Simulation summary

With r²SCAN, we obtain for a zirconium dopant on a titanium site in RhTiAs (Pnma) (25% Zr substitution) (remark: doubtful: the average over energy may be far from the value at the Fermi level itself, and can even change the other way) an electronic density of states near the Fermi level (within about 0.4 eV) of 0.380 states/eV per atom.

Calculations on a neutral gallium vacancy defect (site 1 of 4) in Ga9AgY2 (P4/mmm) (24-atom host supercell) with HSE yield an electronic density of states near the Fermi level (within about 0.4 eV) of 0.295 states/eV per atom.

With GGA-PBEsol, we obtain for a neutral copper-on-zinc antisite defect in Zn2CuPd (P4/mmm) (32-atom host supercell) an electronic density of states near the Fermi level (within about 0.4 eV) of 0.330 states/eV per atom.

Calculations on a neutral Al vacancy in Mg4AlSn (P4/mmm) (24-atom cell) with optB88-vdW yield an electronic density of states near the Fermi level (within about 0.4 eV) of 0.298 states/eV per atom.